Task: estimate the r²SCAN+rVV10 result for Ge<sub>3</sub>Te<sub>4</sub> (space group R-3m).
Answer: a-axis length 3.999 Å, lattice parameter c 41.44 Å, mass per unit volume 6.321 g/cc and mean nearest-neighbor separation 2.820 Å

Task: estimate the r²SCAN+D4 result for K<sub>2</sub>AuCuS<sub>2</sub> (space group C2/m).
Answer: calculated direct band gap 1.668 eV

Q: What does r2SCAN meta-GGA give for YScGe<sub>2</sub> (space group Amm2)?
A: The wavenumber of the lowest-lying optical phonon at the Brillouin zone centre (negative if imaginary) is 112.8 cm⁻¹.

Task: estimate the DFT (PBEsol) result for Rb<sub>2</sub>CdI<sub>3</sub>Cl (space group Immm).
Answer: incompressibility 16 GPa

Task: estimate the PET-OMat-S (machine-learned potential) result for BaIr<sub>2</sub>Cu (space group R3m) ((0001)-plane biaxial strain: -1.2%).
Answer: total energy per atom referenced to zero strain 6.898 meV/atom and average in-plane stress (tensile positive) -3.975 GPa

Task: estimate the DFT-LDA result for Nb (space group Fd-3m).
Answer: calculated band gap E<sub>g</sub> 0.00 eV
As measured, Nb (Im-3m) has a band gap of 0 eV (a metal, no gap).

Q: What does PET-OMAD-S (machine-learned potential) give for AlZr2Au3 (space group P4/mmm)?
A: The incompressibility is 133 GPa.

Q: What does PET-OMat-S (machine-learned potential) give for Ti<sub>2</sub>SnN (space group R3m) (remark: without LO-TO splitting)?
A: The top zone-centre optical mode is 529 cm⁻¹.

Q: What does DFT (PBEsol) give for Nb<sub>6</sub>C<sub>3</sub>N<sub>2</sub> (space group C2/m)?
A: The electrical resistivity at 300 K is 32.5 μΩ cm.

Task: estimate the AM05 result for Mg5NiO6 (space group C2/m).
Answer: largest local spin magnetic moment μ<sub>spin</sub> 1.531 Bohr magnetons

Task: estimate the TM result for TaNbMoP3 (space group R3).
Answer: DOS near E<sub>F</sub> (about ±0.2 eV) 0.434 states/eV per atom

Q: What does SevenNet-0 (machine-learned potential) give for Ag<sub>3</sub>NbSe<sub>2</sub>Te<sub>2</sub> (space group Cmm2)?
A: The wavenumber of the lowest-lying optical phonon at the Brillouin zone centre (negative if imaginary) is 23.71 cm⁻¹.

Q: What does DFT (PBEsol) give for LiYRhP (space group F-43m)?
A: The elastic constant C<sub>44</sub> is 31.58 GPa, the Poisson's ratio (Voigt–Reuss–Hill average) is 0.378, the longitudinal acoustic velocity (polycrystalline average) is 5.067 km s⁻¹, the transverse elastic wave velocity in the polycrystal is 2.241 km s⁻¹ and the θ<sub>D</sub> from elastic constants is 304.6 K.

Q: What does PET-OMat-S (machine-learned potential) give for HfTiAu<sub>2</sub> (space group P4mm) (pressure: 7.5 GPa) (remark: without LO-TO splitting)?
A: The top zone-centre optical mode is 261 cm⁻¹.

Q: What does HSE06 hybrid DFT give for SrCa2Ga4 (space group Immm) (+2.4% biaxial strain in the (001) plane)?
A: The calculated band gap E<sub>g</sub> is 0.00 eV.

Task: estimate the DFT (PBEsol) result for Al<sub>2</sub>GaAs<sub>3</sub> (space group R3) (lattice fixed to that of Al<sub>2</sub>GaP<sub>3</sub>).
Answer: wavenumber of the lowest-lying optical phonon at the Brillouin zone centre (negative if imaginary) 42.20 cm⁻¹, one-third of the trace of the high-frequency dielectric tensor 9.964, long-wavelength refractive index n<sub>∞</sub> averaged over polarisation directions 3.157 and birefringence Δn (n<sub>e</sub> − n<sub>o</sub>) 0.065